Relaxed structures from a DFT study of Be on Ga's site next to Sn on Ga's site in GaAs (F-43m)

They can include metastable forms, forms that only their symmetry keeps from distorting, and reference structures, such as a clean host or a free molecule. Many lattices were held, and may come from another functional. Learned potentials proposed many of the starting structures, and made any amorphous part.

A supercell with the defect (108 As, 1 Be, 106 Ga and 1 Sn atoms), relaxed in r2SCAN:
216
Lattice="0 0 -17.0037 17.0042 0 0 0 -17.0043 0" pbc="T T T"
Ga 8.492 -14.179 -17.001
Ga 14.144 -14.144 -16.98
Ga 11.328 -11.328 -17.002
Ga 14.179 -8.493 -17.001
Ga 0.046 -5.638 -16.974
Be 2.87 -2.872 -16.975
Ga 5.637 -0.047 -16.975
As 1.512 -4.173 -15.675
As 4.171 -1.513 -15.677
As 7.074 -15.602 -15.591
As 12.745 -15.589 -15.586
As 9.914 -12.755 -15.589
As 4.262 -12.747 -15.584
As 15.589 -12.745 -15.586
As 1.419 -9.915 -15.587
As 7.085 -9.915 -15.586
As 12.755 -9.915 -15.588
As 4.251 -7.076 -15.589
As 9.915 -7.085 -15.586
As 15.601 -7.075 -15.591
As 7.075 -4.252 -15.589
As 12.746 -4.262 -15.584
As 9.915 -1.419 -15.587
As 1.504 -15.522 -15.503
As 15.522 -1.504 -15.503
Ga 5.675 -14.179 -14.17
Ga 11.328 -14.167 -14.165
Ga 2.836 -11.331 -14.172
Ga 8.5 -11.335 -14.17
Ga 14.166 -11.329 -14.165
Ga 0.003 -8.496 -14.168
Ga 5.664 -8.495 -14.175
Ga 11.334 -8.5 -14.17
Ga 8.494 -5.664 -14.175
Ga 14.178 -5.675 -14.17
Ga 2.815 -5.636 -14.205
Ga 0.073 -2.902 -14.173
Ga 5.634 -2.815 -14.206
Ga 11.33 -2.836 -14.172
Ga 2.902 -0.074 -14.174
Ga 8.495 -0.003 -14.168
Ga 14.144 -16.987 -14.14
Ga 16.987 -14.144 -14.14
As 4.258 -15.598 -12.756
As 9.917 -15.59 -12.753
As 7.085 -12.754 -12.754
As 12.752 -12.753 -12.752
As 4.252 -9.917 -12.754
As 9.918 -9.919 -12.753
As 15.589 -9.917 -12.752
As 1.423 -7.074 -12.765
As 7.084 -7.084 -12.754
As 12.753 -7.085 -12.753
As 4.251 -4.252 -12.763
As 9.917 -4.252 -12.754
As 15.598 -4.258 -12.755
As 1.422 -1.422 -12.753
As 7.073 -1.424 -12.765
As 15.588 -15.589 -12.744
As 1.423 -12.746 -12.745
As 12.745 -1.423 -12.744
Ga 2.838 -14.181 -11.339
Ga 8.501 -14.171 -11.335
Ga 14.167 -14.167 -11.33
Ga 0.001 -11.33 -11.33
Ga 5.668 -11.336 -11.337
Ga 11.334 -11.334 -11.335
Ga 2.835 -8.494 -11.344
Ga 8.5 -8.5 -11.337
Ga 14.17 -8.502 -11.335
Ga 0.005 -5.677 -11.335
Ga 5.664 -5.664 -11.342
Ga 11.336 -5.668 -11.337
Ga 2.842 -2.843 -11.338
Ga 8.493 -2.835 -11.344
Ga 14.181 -2.838 -11.339
Ga 0.009 -0.009 -11.333
Ga 5.676 -0.005 -11.335
Ga 11.329 -0.001 -11.33
As 1.419 -15.59 -9.918
As 7.086 -15.588 -9.918
As 12.752 -15.589 -9.917
As 4.251 -12.756 -9.921
As 9.919 -12.753 -9.919
As 15.589 -12.753 -9.917
As 1.421 -9.915 -9.92
As 7.085 -9.919 -9.92
As 12.753 -9.919 -9.919
As 4.252 -7.084 -9.921
As 9.919 -7.085 -9.92
As 15.588 -7.087 -9.918
As 1.419 -4.253 -9.919
As 7.084 -4.252 -9.921
As 12.755 -4.251 -9.921
As 4.253 -1.419 -9.92
As 9.915 -1.421 -9.92
As 15.59 -1.419 -9.918
Ga 0.004 -14.171 -8.502
Ga 5.669 -14.172 -8.502
Ga 11.335 -14.171 -8.502
Ga 2.837 -11.336 -8.502
Ga 8.501 -11.336 -8.502
Ga 14.171 -11.335 -8.502
Ga 0.004 -8.501 -8.502
Ga 5.668 -8.501 -8.502
Ga 11.336 -8.502 -8.502
Ga 2.838 -5.669 -8.501
Ga 8.501 -5.668 -8.502
Ga 14.172 -5.669 -8.502
Ga 0.005 -2.838 -8.502
Ga 5.669 -2.838 -8.501
Ga 11.335 -2.837 -8.502
Ga 2.838 -0.005 -8.502
Ga 8.501 -0.004 -8.502
Ga 14.171 -0.004 -8.502
As 4.253 -15.59 -7.085
As 9.917 -15.588 -7.087
As 15.589 -15.589 -7.086
As 1.42 -12.756 -7.083
As 7.085 -12.753 -7.085
As 12.753 -12.753 -7.086
As 4.251 -9.916 -7.082
As 9.919 -9.919 -7.085
As 15.587 -9.917 -7.087
As 1.42 -7.086 -7.085
As 7.084 -7.084 -7.084
As 12.753 -7.085 -7.085
As 4.253 -4.253 -7.084
As 9.916 -4.251 -7.082
As 15.59 -4.253 -7.085
As 1.42 -1.42 -7.085
As 7.086 -1.42 -7.085
As 12.755 -1.42 -7.083
Ga 2.84 -14.176 -5.665
Ga 8.5 -14.172 -5.667
Ga 14.171 -14.172 -5.674
Ga 0.006 -11.329 -5.674
Ga 5.669 -11.335 -5.668
Ga 11.336 -11.336 -5.668
Ga 2.839 -8.493 -5.659
Ga 8.502 -8.502 -5.668
Ga 14.172 -8.501 -5.667
Ga 0.006 -5.671 -5.668
Ga 5.669 -5.669 -5.661
Ga 11.335 -5.669 -5.668
Ga 2.837 -2.837 -5.664
Ga 8.493 -2.839 -5.659
Ga 14.176 -2.84 -5.665
Ga 0.003 -0.003 -5.671
Ga 5.671 -0.006 -5.668
Ga 11.328 -0.006 -5.674
As 7.086 -15.59 -4.251
As 12.744 -15.585 -4.26
As 4.253 -12.755 -4.25
As 9.918 -12.753 -4.252
As 15.585 -12.744 -4.26
As 1.418 -9.916 -4.25
As 7.084 -9.918 -4.25
As 12.753 -9.918 -4.251
As 9.918 -7.084 -4.25
As 15.589 -7.086 -4.251
As 1.426 -4.263 -4.251
As 12.755 -4.253 -4.25
As 4.263 -1.426 -4.251
As 9.916 -1.419 -4.25
As 1.425 -15.603 -4.246
As 4.248 -7.073 -4.239
As 7.073 -4.249 -4.239
As 15.602 -1.425 -4.246
Ga 0.028 -14.142 -2.869
Ga 14.142 -0.029 -2.869
Ga 5.669 -14.175 -2.833
Ga 11.329 -14.173 -2.833
Ga 2.842 -11.329 -2.837
Ga 8.501 -11.336 -2.834
Ga 14.172 -11.33 -2.833
Ga 0.008 -8.494 -2.829
Ga 5.67 -8.495 -2.834
Ga 11.335 -8.501 -2.834
Ga 8.495 -5.67 -2.834
Ga 14.175 -5.67 -2.833
Ga 2.865 -5.634 -2.791
Ga 5.634 -2.865 -2.791
Ga 0.023 -2.848 -2.829
Ga 11.329 -2.843 -2.837
Ga 2.847 -0.023 -2.828
Ga 8.494 -0.009 -2.829
As 15.521 -15.521 -1.493
As 4.26 -15.601 -1.416
As 9.915 -15.589 -1.418
As 7.085 -12.755 -1.417
As 1.42 -12.747 -1.417
As 12.746 -12.746 -1.42
As 4.253 -9.915 -1.416
As 9.913 -9.914 -1.417
As 15.589 -9.915 -1.418
As 1.42 -7.077 -1.416
As 7.073 -7.073 -1.414
As 12.754 -7.085 -1.417
As 9.915 -4.253 -1.416
As 15.6 -4.26 -1.416
As 1.596 -1.597 -1.406
As 7.076 -1.421 -1.416
As 12.747 -1.42 -1.417
As 4.169 -4.17 -1.331
Ga 2.871 -14.148 -0.025
Ga 0.004 -11.326 0
Ga 5.674 -11.329 -0.002
Ga 2.838 -8.491 0
Ga 8.492 -8.492 -0.002
Ga 11.329 -5.674 -0.002
Ga 5.633 -5.633 -0.025
Ga 14.148 -2.871 -0.025
Ga 8.491 -2.838 0
Sn 0.042 -0.043 -0.023
Ga 11.325 -0.004 0
